r²SCAN+rVV10//rev-vdW-DF2 predicts that MoOF4* on B-precovered Mo(110), 23.2 B nm⁻² (cell cross-section 1.12 nm^2) (remark: the same calculation in rev-vdW-DF2 missed its lab check on clean surfaces) has an adsorption energy (negative if bound) of -0.78 eV.
rev-vdW-DF2 predicts that H2 on Ru(10-15) with 1.8 DMBD nm⁻² preadsorbed (1.69 nm² cell, dmbd: 2,3-dimethylbutadiene) (remark: this method missed its lab check on clean surfaces; an adsorbed state may be short-lived; it may split as it lands) has an adsorption energy (negative if bound) of -0.55 eV.
rev-vdW-DF2 predicts that WCl5 on clean Al(111) (adsorbed as the whole molecule, 0.91 per square nanometre) (remark: the same calculation in r2SCAN+rVV10 missed its lab check) has an adsorption energy (negative if bound) of -2.94 eV.
r²SCAN+rVV10//rev-vdW-DF2 gives (CH3)3CNH2 on the (111) surface of iridium precovered with 7.8 CO species per nm² (cell cross-section 1.03 nm^2) (remark: the same calculation in rev-vdW-DF2 missed its lab check on clean surfaces; the layer rearranges into a higher form than its reference, and a lower one may exist) an adsorption energy (negative if bound) of -1.17 eV and a change in adsorption energy from the clean surface (positive if weaker) of 0.66 eV.
optB88-vdW//rev-vdW-DF2 gives SiCl4 on Si-terminated tetragonal WSi2(112) with 14.5 preadsorbed Si atoms/nm² (cell cross-section 1.24 nm^2) (remark: the same calculation in rev-vdW-DF2 missed its lab check on clean surfaces; an adsorbed state may be short-lived; the search may have missed a lower arrangement of the layer) an adsorption energy (negative if bound) of -0.53 eV and a change in adsorption energy from the clean surface (positive if weaker) of -0.01 eV.
r²SCAN+rVV10//rev-vdW-DF2 gives Co(acac)3 adsorbed on Si-terminated CoSi2(111) precovered with 2.0 acac per nm² (1.49 nm² cell, acac: acetylacetonate) (remark: the same calculation in rev-vdW-DF2 missed its lab check on clean surfaces) an adsorption energy (negative if bound) of -1.00 eV.
RPBE-D3//r²SCAN+rVV10 gives Si(OEt)4 adsorbed on hydroxylated β-Ga2O3(010), with 5.8 terminal OH and 5.8 bridging OH per nm² (coverage 0.73 per nm², intact) (remark: not checked against measurements) an adsorption energy (negative if bound) of -0.96 eV.
RPBE-D3//r²SCAN+rVV10 predicts that EtOH adsorbed on GaAs(100)-(2×2), ending in As dimers with one H each (adsorbed as the whole molecule, 0.78 per square nanometre) (remark: not checked against measurements) has an adsorption energy (negative if bound) of -0.40 eV.
RPBE-D3//r²SCAN+rVV10 predicts that NH2 adsorbed on β-Si3N4(10-10) with 4.5 NH2 and 4.5 NH per nm² (adsorbed as the whole molecule, 0.76 per square nanometre) (remark: not checked against measurements) has an adsorption energy (negative if bound) of -0.38 eV.
optB88-vdW//rev-vdW-DF2 predicts that N2_ad on the CoAl(110) facet terminated by both Al and Co and already bearing Al(CH3) at a surface density of 5.5 nm⁻² (cell cross-section 0.91 nm^2) (remark: the same calculation in rev-vdW-DF2 missed its lab check on clean surfaces) has an adsorption energy (negative if bound) of -0.93 eV and a change in adsorption energy from the clean surface (positive if weaker) of -0.02 eV.
ωB97M-V//r²SCAN+rVV10 gives BCl3-adsorbed hydroxylated m-ZrO2 (001) surface, 7.5 bridging OH groups/nm² (adsorbed as the whole molecule, 0.93 per square nanometre) (remark: not checked against measurements) an adsorption energy (negative if bound) of -2.08 eV.
rev-vdW-DF2 gives Ti(OiPr)4 adsorbed on bare Ti(0001) (adsorbed as the whole molecule, 0.64 per square nanometre) (remark: the same calculation in r2SCAN+rVV10 missed its lab check; partly dissociated, with a bond stretched by over 18%; at best metastable, as a reacted form is lower in r2SCAN+rVV10) an adsorption energy (negative if bound) of -5.06 eV.